crystal  space group  system  method  remark  result
MgV$_{4}$O$_{10}$  P-1  molybdenum substitutional on vanadium (4-fold site), 1/8 substitution  DFT-r2SCAN  -  computed max. energy gap near E$_{F}$ 1.563 eV; computed gap between the highest occupied and lowest unoccupied levels 0.098 eV
reidite (ZrSiO4)  I41/a  Cr substituting for Zr, 1 in 8  mTASK  -  net spin magnetic moment per cell 2.009 Bohr magnetons; max. atomic spin moment m$_{s}$ 2.759 Bohr magnetons
(100)-oriented Li$_{2}$SrGeS$_{4}$ surface  I-42m  slab thickness = 13.0 Å  SOGGA  -  electron affinity (EA) 4.07 eV
ordered SrAl$_{0.5}$In$_{0.5}$  Cm  -  DFT-PBEsol  doubtful: the cell and its end members may not have kept one structure  mixing energy relative to SrAl and SrIn in the R-3m structure 22.70 meV per atom
Zr2TaS6  C2/m  -  r2SCAN+D3(BJ)  -  average spacing between adjacent layers 5.873 Å
SrZn$_{3}$  Pmmn  magnesium substitutional on zinc (site 1 of 2), 8.33% Mg doping  DFT-r2SCAN  -  a-axis length 4.371 Å; unit-cell parameter b 6.918 Å; c 6.065 Å; ⟨d$_{NN}$⟩ (dopant site, 6-fold coordination) 2.707 Å; atomic volume change ΔΩ/Ω$_{0}$ 2.812 %
SrMg4Ge3  P4/mmm  -  SCAN+rVV10  -  DOS near E$_{F}$ (about ±0.4 eV) 0.150 states/eV per atom
Y6RhZn  C2/m  neutral Rh vacancy, 32-atom cell, from the pure elements  DFT-HSE06  doubtful: it includes the strain energy of another functional's geometry  formation energy E$_{f}$ 2.54 eV
ScZr$_{4}$N$_{5}$  -  (110)-oriented film, ~10 Å thick ({210} of the parent cubic lattice), outermost N replaced by P  DFT-PBEsol  -  DOS near E$_{F}$ (about ±0.2 eV) 0.363 states/eV per atom
FeCoSi  P-62m  rhodium substitutional on cobalt, 1/9 substitution  DFT-HSE06  -  DOS near E$_{F}$ (about ±0.4 eV) 0.271 states/eV per atom; spin polarisation near the Fermi level -15.53 %; net spin magnetic moment per cell 32.99 Bohr magnetons; max. atomic spin moment m$_{s}$ 2.958 Bohr magnetons
MgCd$_{2}$SeTe$_{2}$  P3m1  neutral hydrogen interstitial defect, calculated in a cell of 36 atoms  SCAN+rVV10  doubtful: the moment doesn't fit the electron count, so bands are partly filled on this k-mesh  net spin magnetic moment per cell 0.778 Bohr magnetons; max. atomic spin moment m$_{s}$ 0.176 Bohr magnetons
stannite Cu$_{2}$ZnSnS$_{4}$  -  tungsten substitutional on tin, 1/5 substitution  DFT (LDA)  -  net spin magnetic moment per cell 1.926 Bohr magnetons; max. atomic spin moment m$_{s}$ 1.222 Bohr magnetons
Y$_{3}$PtAl$_{3}$Ge$_{2}$  P-62m  -  DFT-PBEsol  -  DOS near E$_{F}$ (about ±0.2 eV) 0.420 states/eV per atom; modulus of rigidity (Hill average) 62.24 GPa; Hill-averaged Young's modulus 154.6 GPa; elastic stiffness coefficient c$_{11}$ 152.8 GPa; elastic stiffness coefficient c$_{12}$ 68.48 GPa; elastic stiffness coefficient c$_{13}$ 66.46 GPa
KRbMnF$_{5}$  Pmmm  -  DFT-HSE06  -  calculated density 3.052 g/cc; average nearest-neighbor distance 2.168 Å; unit-cell parameter b 5.856 Å; c 6.147 Å; average nearest-neighbor distance around Rb (CN = 10) 3.034 Å; average nearest-neighbor distance around K (CN = 10) 2.933 Å
(010)-oriented HfGeO$_{4}$ surface  Cmmm  slab thickness = 13.3 Å  HSE06@PBE  -  ionisation energy 8.67 eV
LiNbTe$_{2}$  P6$_{3}$/mmc  titanium substitutional on niobium, 1/8 substitution  r2SCAN+D3(BJ)-ATM  -  substitutional energy -0.50 eV